DFT results

tetragonal (P42/nmc) ZrO2:Al with Al at a cation-site fraction of 6.25% and compensating V_O at an O-site fraction of 1.56%, lattice-matched to the polar phase's (111) plane under +2% biaxial strain, own minimum-energy orientation, cation disorder from a single Zr30Al2O63 SQS
functional: r2SCAN+rVV10
remark: the tetragonal cell is distorted, and is tetragonal only on average
average Bader charge of Al: 2.58 e
average Bader charge of Zr: 2.69 e
average Bader charge of O: -1.36 e

wurtzite Al0.67Sc0.33N with compensating vacancies on 2.08% of the cation sites and compensating vacancies on 2.08% of the N sites, stress-free, one quasi-random Al31Sc16N47 cell
functional: r2SCAN+rVV10
average Bader charge of Al: 2.49 e
average Bader charge of Sc: 1.89 e
average Bader charge of N: -2.29 e

layered hexagonal (held flat) AlN with Y on 25% of the cation sites, with the dopants filling whole columns along c, stress-free, Al36Y12N48 cell
functional: r2SCAN+rVV10
average Bader charge of Al: 2.49 e
average Bader charge of Y: 1.97 e
average Bader charge of N: -2.36 e

vacancy-compensated Zn-doped zinc-blende AlN (18.8% of cation sites substituted, 6.25% of N sites vacant), fully relaxed, single Al39Zn9N45 SQS
functional: r2SCAN+rVV10
average Bader charge of Al: 2.48 e
average Bader charge of Zn: 1.00 e
average Bader charge of N: -2.35 e

layered hexagonal polymorph of Al0.75Sc0.25N (kept unbuckled) containing 8.33% zinc in its cation sublattice and 8.33% oxygen in its anion sublattice, fully relaxed, single Al32Sc12Zn4N44O4 SQS
functional: r2SCAN+rVV10
average Bader charge of Al: 2.52 e
average Bader charge of Zn: 1.17 e
average Bader charge of Sc: 1.89 e
average Bader charge of N: -2.31 e
average Bader charge of O: -1.56 e

Al/F co-substituted tetragonal HfO2 of space group P42/nmc, with Al on 12.5% of cation sites and F on 6.25% of anion sites, fully relaxed, single Hf28Al4O60F4 SQS
functional: r2SCAN+rVV10
remark: the tetragonal cell is distorted, and is tetragonal only on average
average Bader charge of Al: 2.60 e
average Bader charge of Hf: 2.74 e
average Bader charge of O: -1.39 e
average Bader charge of F: -0.85 e

wz-Al0.75Sc0.25N with O impurities on 6.25% of anion lattice sites, compensated by vacancies on 2.08% of cation lattice sites, (0001) film, -3% biaxial strain, one Al35Sc12N45O3 SQS
functional: r2SCAN+rVV10
average Bader charge of Al: 2.50 e
average Bader charge of Sc: 1.88 e
average Bader charge of N: -2.34 e
average Bader charge of O: -1.59 e

zinc blende AlN with Ca on 33.3% of the cation sites and Ta on 16.7% of the cation sites, stress-free, one quasi-random Al24Ca16Ta8N48 cell
functional: r2SCAN+rVV10
average Bader charge of Al: 2.47 e
average Bader charge of Ta: 2.42 e
average Bader charge of Ca: 1.44 e
average Bader charge of N: -2.12 e

Al,Gd-codoped t-HfO2 (P42/nmc) with 3.12% Al and 3.12% Gd on the cation sublattice and 1.56% of O sites vacant for charge compensation, fully relaxed, single Hf30AlGdO63 SQS
functional: r2SCAN+rVV10
remark: the tetragonal cell is distorted, and is tetragonal only on average
average Bader charge of Al: 2.57 e
average Bader charge of Hf: 2.73 e
average Bader charge of Gd: 2.22 e
average Bader charge of O: -1.38 e

antipolar orthorhombic (Pbca) HfO2 with Al on 6.25% of the cation sites, compensating vacancies on 1.56% of the O sites and uncompensated vacancies on 1.56% of the O sites, stress-free, one quasi-random Hf30Al2O62 cell
functional: r2SCAN+rVV10
average Bader charge of Al: 2.60 e
average Bader charge of Hf: 2.68 e
average Bader charge of O: -1.38 e

(Zn, Zr)-codoped w-AlN with Zn on 16.7% and Zr on 16.7% of cation sites, fully relaxed, single Al32Zn8Zr8N48 SQS
functional: r2SCAN+rVV10
average Bader charge of Al: 2.49 e
average Bader charge of Zn: 1.09 e
average Bader charge of Zr: 2.29 e
average Bader charge of N: -2.23 e

rock salt-type AlN:Zn,Ta (33.3% Zn, 16.7% Ta, relative to all cations), fully relaxed, single Al24Zn16Ta8N48 SQS
functional: r2SCAN+rVV10
average Bader charge of Al: 2.53 e
average Bader charge of Ta: 2.62 e
average Bader charge of Zn: 1.19 e
average Bader charge of N: -2.10 e

orthorhombic Pca2_1 Hf0.5Zr0.5O2 with Al and Ge on 12.5% and 6.25% of the cation sites and compensating V_O on 3.12% of the O sites, fully relaxed, single Hf13Zr13Al4Ge2O62 SQS
functional: r2SCAN+rVV10
remark: the polar phase is strongly distorted
average Bader charge of Al: 2.59 e
average Bader charge of Hf: 2.71 e
average Bader charge of Zr: 2.69 e
average Bader charge of Ge: 2.51 e
average Bader charge of O: -1.38 e

wurtzite AlN doped with 8.33% B on the cation sites, (0001) film, -2% biaxial strain, one Al44B4N48 SQS
functional: r2SCAN+rVV10
average Bader charge of Al: 2.50 e
average Bader charge of B: 2.21 e
average Bader charge of N: -2.48 e

wurtzite AlN doped with 16.7% Lu on the cation sites, (0001) film, -2% biaxial strain, one Al40Lu8N48 SQS
functional: r2SCAN+rVV10
average Bader charge of Al: 2.50 e
average Bader charge of Lu: 1.92 e
average Bader charge of N: -2.40 e

Al0.75Sc0.25N with dual cation substitution by Zn (2.08%) and Si (2.08%) in the layered-hexagonal (h-BN-type) phase, layers held planar, fully relaxed, single Al34Sc12SiZnN48 SQS
functional: r2SCAN+rVV10
average Bader charge of Al: 2.52 e
average Bader charge of Sc: 1.88 e
average Bader charge of Zn: 1.14 e
average Bader charge of Si: 3.14 e
average Bader charge of N: -2.34 e

wurtzite Al0.75Sc0.25N doped with 2.08% In on the cation sites, fully relaxed, single Al35Sc12InN48 SQS
functional: r2SCAN+rVV10
average Bader charge of Al: 2.50 e
average Bader charge of Sc: 1.89 e
average Bader charge of In: 1.52 e
average Bader charge of N: -2.32 e

Lu-doped zinc-blende Al0.67Sc0.33N (4.17% of cations replaced), fully relaxed, single Al30Sc16Lu2N48 SQS
functional: r2SCAN+rVV10
average Bader charge of Al: 2.48 e
average Bader charge of Sc: 1.86 e
average Bader charge of Lu: 1.90 e
average Bader charge of N: -2.25 e

Al0.67Sc0.33N:Gd (8.33 cat%), layered hexagonal structure with the layers fixed flat, fully relaxed, single Al28Sc16Gd4N48 SQS
functional: r2SCAN+rVV10
average Bader charge of Al: 2.50 e
average Bader charge of Sc: 1.88 e
average Bader charge of Gd: 1.84 e
average Bader charge of N: -2.24 e

layered hexagonal (held flat) Al0.67Sc0.33N with Lu on 8.33% of the cation sites, stress-free, one quasi-random Al28Sc16Lu4N48 cell
functional: r2SCAN+rVV10
average Bader charge of Al: 2.50 e
average Bader charge of Sc: 1.88 e
average Bader charge of Lu: 1.92 e
average Bader charge of N: -2.25 e

wurtzite Al0.75Sc0.25N doped with 4.17% Lu on the cation sites, fully relaxed, single Al34Sc12Lu2N48 SQS
functional: r2SCAN+rVV10
average Bader charge of Al: 2.49 e
average Bader charge of Sc: 1.88 e
average Bader charge of Lu: 1.93 e
average Bader charge of N: -2.32 e

random wurtzite Al0.667In0.333N alloy
functional: r²SCAN
average Bader charge of Al: 2.49 e
average Bader charge of In: 1.56 e
average Bader charge of N: -2.18 e

AlN:Lu (33.3 cat%), layered hexagonal structure with the layers fixed flat, film constrained in plane to the (0001) net of the wurtzite phase, equibiaxial strain 0%, alloy modeled by one Al32Lu16N48 SQS
functional: r2SCAN+rVV10
average Bader charge of Al: 2.50 e
average Bader charge of Lu: 1.90 e
average Bader charge of N: -2.30 e

AlN:Lu (8.33 cat%), layered hexagonal structure with the layers fixed flat, film constrained in plane to the (0001) net of the wurtzite phase, equibiaxial strain -3%, alloy modeled by one Al44Lu4N48 SQS
functional: r2SCAN+rVV10
average Bader charge of Al: 2.52 e
average Bader charge of Lu: 1.89 e
average Bader charge of N: -2.47 e

Al-Ta co-doped m-Hf0.5Zr0.5O2 (P21/c), 6.25 cat% Al and 6.25 cat% Ta, fully relaxed, single Hf14Zr14Al2Ta2O64 SQS
functional: r2SCAN+rVV10
average Bader charge of Al: 2.60 e
average Bader charge of Hf: 2.72 e
average Bader charge of Zr: 2.68 e
average Bader charge of Ta: 3.04 e
average Bader charge of O: -1.36 e

P21/c Hf0.5Zr0.5O2 with 6.25% of the cations replaced by Al, charge-balanced by O vacancies at 1.56% site concentration, lattice-matched to the polar phase's (001) plane under +3% biaxial strain, own minimum-energy orientation, cation disorder from a single Hf15Zr15Al2O63 SQS
functional: r2SCAN+rVV10
average Bader charge of Al: 2.59 e
average Bader charge of Hf: 2.72 e
average Bader charge of Zr: 2.68 e
average Bader charge of O: -1.37 e

rocksalt-structured Al0.75Sc0.25N with substitutional Si (18.8% of cation sites) and charge-compensating cation vacancies (6.25% of cation sites), fully relaxed, single Al24Sc12Si9N48 SQS
functional: r2SCAN+rVV10
average Bader charge of Al: 2.52 e
average Bader charge of Sc: 1.90 e
average Bader charge of Si: 3.10 e
average Bader charge of N: -2.32 e

Al0.83Sc0.17N:Ga (33.3 cat%), layered hexagonal structure with the layers fixed flat, fully relaxed, single Al24Ga16Sc8N48 SQS
functional: r2SCAN+rVV10
average Bader charge of Al: 2.51 e
average Bader charge of Ga: 1.71 e
average Bader charge of Sc: 1.89 e
average Bader charge of N: -2.14 e

layered hexagonal polymorph of Al0.67Sc0.33N (kept unbuckled) containing 4.17% magnesium in its cation sublattice and 4.17% oxygen in its anion sublattice, fully relaxed, single Al30Sc16Mg2N46O2 SQS
functional: r2SCAN+rVV10
average Bader charge of Al: 2.51 e
average Bader charge of Sc: 1.88 e
average Bader charge of Mg: 1.71 e
average Bader charge of N: -2.30 e
average Bader charge of O: -1.61 e

rock salt-type AlN:Mg,V (33.3% Mg, 16.7% V, relative to all cations), fully relaxed, single Al24Mg16V8N48 SQS
functional: r2SCAN+rVV10
average Bader charge of Al: 2.53 e
average Bader charge of V: 2.01 e
average Bader charge of Mg: 1.71 e
average Bader charge of N: -2.17 e

wurtzite AlN doped with 16.7% Gd on the cation sites, (0001) film, +1% biaxial strain, one Al40Gd8N48 SQS
functional: r2SCAN+rVV10
average Bader charge of Al: 2.49 e
average Bader charge of Gd: 1.88 e
average Bader charge of N: -2.39 e

B-doped rocksalt AlN with 16.7% of the cation sites substituted, fully relaxed, single Al40B8N48 SQS
functional: r2SCAN+rVV10
average Bader charge of Al: 2.54 e
average Bader charge of B: 2.26 e
average Bader charge of N: -2.49 e